[TM] Li2TlAsI6, (11-20) film, about 11 Å thick (on the ordered crystal's own axes): electron affinity = 4.3 eV
[rev-vdW-DF2] BaPdIn [C2/m], (001) surface, 22.8 Å film (remark: doubtful: it includes the strain energy of another functional's geometry): E_surf = 0.5 J/m²